Within DFT (r2SCAN), Sr2PtZn3Ga4 (C222) is found to have a density of states within about 0.4 eV of the Fermi level of 0.400 states/eV per atom.

Within r²SCAN+rVV10, the (110) surface of TiRuFeGe (F-43m) (4.2 Å film) (remark: doubtful) is found to have a work function of 4.17 eV.